Computed values

Crystal & Space group & System & Functional & Remark & Result \\
\hline
orthorhombic Ir$_5$WTi$_6$ & Cmmm & (010) surface plane, film thickness 12.9 Å & r²SCAN & - & mean distance to the nearest neighbour 2.628 Å; distance between the film's outermost nuclei 11.07 Å; shortest distance between two atoms 2.527 Å \\
orthorhombic PuBr$_3$ & Cmcm & two-dimensional crystal, layer count 1 & rVV10 & - & mean distance to the nearest neighbour 2.977 Å; height between the outermost atoms 4.559 Å; lattice constant a 4.040 Å; lattice constant b 9.225 Å \\
tetragonal Co$_2$CaSi$_2$N & I4/mmm & (100) surface plane, film thickness 7.4 Å & r²SCAN & - & mean distance to the nearest neighbour 2.003 Å; distance between the film's outermost nuclei 5.785 Å; shortest distance between two atoms 1.698 Å \\
Zr2Ir6B & Fm-3m & (111) surface, 18.6 Å film & r²SCAN & - & mean distance to the nearest neighbour 2.246 Å; distance between the film's outermost nuclei 16.31 Å; shortest distance between two atoms 2.055 Å \\
tetragonal RuCr$_8$ & I4/mmm & (110) surface plane, film thickness 6.0 Å & GGA-PBEsol & doubtful & mean distance to the nearest neighbour 2.413 Å; distance between the film's outermost nuclei 4.179 Å; shortest distance between two atoms 2.390 Å \\
orthorhombic V$_5$Ti & Cmmm & (100) surface plane, film thickness 10.8 Å & r²SCAN & - & mean distance to the nearest neighbour 2.530 Å; distance between the film's outermost nuclei 8.691 Å; shortest distance between two atoms 2.473 Å \\
hexagonal Pd$_6$Y$_2$Sb$_3$ & P$\bar{6}$2m & (10$\bar{1}$0) surface plane, film thickness 13.1 Å & r²SCAN & - & mean distance to the nearest neighbour 2.630 Å; distance between the film's outermost nuclei 12.37 Å; shortest distance between two atoms 2.526 Å \\
tetragonal Pd$_4$Sr$_2$P$_3$ & I$\bar{4}$m2 & (100) surface plane, film thickness 4.2 Å & r²SCAN & - & mean distance to the nearest neighbour 2.498 Å; distance between the film's outermost nuclei 2.565 Å; shortest distance between two atoms 2.269 Å \\
hexagonal MoNbSi & P$\bar{6}$2m & (10$\bar{1}$0) surface plane, film thickness 17.9 Å & r²SCAN & - & mean distance to the nearest neighbour 2.555 Å; distance between the film's outermost nuclei 16.35 Å; shortest distance between two atoms 2.426 Å \\
monoclinic CuYSTe & P2$_1$/c & (010) surface plane, film thickness 11.0 Å & HSE & - & mean distance to the nearest neighbour 2.452 Å; distance between the film's outermost nuclei 10.53 Å; shortest distance between two atoms 2.272 Å \\
La4Ga2Al & R-3m & (10-11) surface, 8.8 Å film & r²SCAN & - & mean distance to the nearest neighbour 3.071 Å; distance between the film's outermost nuclei 7.679 Å; shortest distance between two atoms 2.970 Å \\
tetragonal Zn$_2$SnSb$_2$ & I4cm & (100) surface plane, film thickness 12.5 Å & GGA-PBEsol & - & mean distance to the nearest neighbour 2.673 Å; distance between the film's outermost nuclei 11.63 Å; shortest distance between two atoms 2.540 Å \\
marcasite-type RuN$_2$ & - & (001) surface plane, film thickness 4.0 Å & r²SCAN & - & mean distance to the nearest neighbour 1.537 Å; distance between the film's outermost nuclei 2.578 Å; shortest distance between two atoms 1.247 Å \\
Au4Ag3Sn2 & C2/m & (100) surface, 8.7 Å film & r²SCAN & - & mean distance to the nearest neighbour 2.789 Å; distance between the film's outermost nuclei 7.019 Å; shortest distance between two atoms 2.756 Å \\
orthorhombic ZnMg$_2$Si & Amm2 & (010) surface plane, film thickness 7.8 Å & r²SCAN & - & mean distance to the nearest neighbour 2.549 Å; distance between the film's outermost nuclei 6.149 Å; shortest distance between two atoms 2.390 Å \\
trigonal MnSrTeO$_6$ & P312 & (11$\bar{2}$0) surface plane, film thickness 7.6 Å & HSE & - & mean distance to the nearest neighbour 1.897 Å; distance between the film's outermost nuclei 7.191 Å; shortest distance between two atoms 1.655 Å \\
monoclinic TiHf$_2$Se$_4$Te$_2$ & Cm & two-dimensional crystal, layer count 1 & r2SCAN+D3(BJ) & - & mean distance to the nearest neighbour 2.655 Å; height between the outermost atoms 3.398 Å; lattice constant a 3.758 Å; lattice constant b 19.58 Å \\
tetragonal Nb$_4$Ta$_3$ & I4/mmm & (110) surface plane, film thickness 11.6 Å & r²SCAN & - & mean distance to the nearest neighbour 2.787 Å; distance between the film's outermost nuclei 9.210 Å; shortest distance between two atoms 2.743 Å \\
orthorhombic ZnMg$_2$S$_2$Se & Cmc2$_1$ & (110) surface plane, film thickness 12.0 Å & HSE & - & mean distance to the nearest neighbour 2.372 Å; distance between the film's outermost nuclei 10.47 Å; shortest distance between two atoms 2.255 Å \\
AuAsTe & - & slab model of the (010) surface, thickness: approx. 8 Å, indexing: ordered cell, substitution: Sb for outermost As & GGA-PBEsol & - & mean distance to the nearest neighbour 2.631 Å; height between the outermost atoms 6.499 Å; distance from a replaced site to the nearest atom of the rest of the film 2.693 Å \\
Rh3Cu4 & I4/mmm & (110) surface, 7.5 Å film & r²SCAN & - & mean distance to the nearest neighbour 2.494 Å; distance between the film's outermost nuclei 5.596 Å; shortest distance between two atoms 2.440 Å \\
tetragonal SrTe$_3$ & P$\bar{4}$2$_1$m & (100) surface plane, film thickness 11.6 Å & GGA-PBEsol & - & mean distance to the nearest neighbour 3.092 Å; distance between the film's outermost nuclei 11.00 Å; shortest distance between two atoms 2.972 Å \\
tetragonal PtCo$_2$W & I$\bar{4}$m2 & (100) surface plane, film thickness 5.5 Å & r²SCAN & - & mean distance to the nearest neighbour 2.574 Å; distance between the film's outermost nuclei 3.744 Å; shortest distance between two atoms 2.502 Å \\
tetragonal ordered PbS$_{0.5}$Se$_{0.5}$ & I4$_1$/amd & (001) surface plane, film thickness 9.0 Å & HSE & - & mean distance to the nearest neighbour 2.895 Å; distance between the film's outermost nuclei 6.141 Å; shortest distance between two atoms 2.808 Å \\
δ-Ni$_2$Al$_3$ & - & (11$\bar{2}$0) surface plane, film thickness 8.0 Å & r²SCAN & - & mean distance to the nearest neighbour 2.397 Å; distance between the film's outermost nuclei 6.089 Å; shortest distance between two atoms 2.357 Å \\
Sc3AsTe2 & C2/c & (010) surface, 6.0 Å film & r²SCAN & - & mean distance to the nearest neighbour 2.767 Å; distance between the film's outermost nuclei 4.478 Å; shortest distance between two atoms 2.665 Å \\
HfZr2TiS8 & Pm & sheet, 1 layer & HSE06+D3 & - & mean distance to the nearest neighbour 2.492 Å; height between the outermost atoms 2.962 Å; lattice constant a 3.592 Å; lattice constant b 12.43 Å \\
monoclinic ordered CaS$_{0.8}$Se$_{0.2}$ & C2/m & (010) surface plane, film thickness 6.0 Å & HSE & - & mean distance to the nearest neighbour 2.808 Å; distance between the film's outermost nuclei 4.311 Å; shortest distance between two atoms 2.758 Å \\
hexagonal InPdTi & P$\bar{6}$2m & (10$\bar{1}$0) surface plane, film thickness 4.4 Å & GGA-PBEsol & - & mean distance to the nearest neighbour 2.664 Å; distance between the film's outermost nuclei 3.267 Å; shortest distance between two atoms 2.617 Å \\
tetragonal AuV$_8$ & I4/mmm & (101) surface plane, film thickness 5.8 Å & r²SCAN & - & mean distance to the nearest neighbour 2.419 Å; distance between the film's outermost nuclei 4.329 Å; shortest distance between two atoms 2.297 Å \\
monoclinic V$_2$Se$_3$ & P2$_1$/m & (010) surface plane, film thickness 6.5 Å & GGA-PBEsol & - & mean distance to the nearest neighbour 2.341 Å; distance between the film's outermost nuclei 5.599 Å; shortest distance between two atoms 2.266 Å \\
monoclinic W$_2$Ti$_2$C$_3$ & C2/m & (001) surface plane, film thickness 10.3 Å & r²SCAN & - & mean distance to the nearest neighbour 2.044 Å; distance between the film's outermost nuclei 8.631 Å; shortest distance between two atoms 1.937 Å \\